monoclinic Sc3PdGe3 (#12) / DFT (r2SCAN) / shortest distance between two atoms 2.449 Å
monoclinic LiGaSi2O6 (#15) / hybrid DFT (HSE06) / shortest distance between two atoms 1.596 Å
monoclinic Pt2NiCu3 (#12) / DFT (r2SCAN) / shortest distance between two atoms 2.506 Å
monoclinic Ga4N3As (#8) / DFT (r2SCAN) / shortest distance between two atoms 1.964 Å
monoclinic Ba4AuAg2 (#12) / DFT (r2SCAN) / shortest distance between two atoms 2.920 Å
monoclinic Au8InSn2 (#12) / DFT (PBEsol) / shortest distance between two atoms 2.869 Å
Hf2PtGe2 (C2/m) / DFT (r2SCAN) / shortest distance between two atoms 2.455 Å
monoclinic Ir2NiGe4 (#12) / DFT (r2SCAN) / shortest distance between two atoms 2.376 Å
monoclinic ZrTiN2 (#12) / DFT (r2SCAN) / shortest distance between two atoms 2.128 Å
Bi3SeS3 (P21/m) / DFT (PBEsol) / shortest distance between two atoms 2.671 Å
monoclinic In2Ga3As3Sb2 (#8) / DFT (r2SCAN) / shortest distance between two atoms 2.461 Å
Pb2O3 (P21/c) / DFT (r2SCAN) / shortest distance between two atoms 2.114 Å
monoclinic Pt2Pd5 (#12) / DFT (r2SCAN) / shortest distance between two atoms 2.745 Å
monoclinic Hf2Nb2C3 (#12) / DFT (r2SCAN) / shortest distance between two atoms 2.177 Å
Sc6SbSe5 (C2/m) / DFT (r2SCAN) / shortest distance between two atoms 2.687 Å
BaRh2Si2 (P21/c) / DFT (r2SCAN) / shortest distance between two atoms 2.317 Å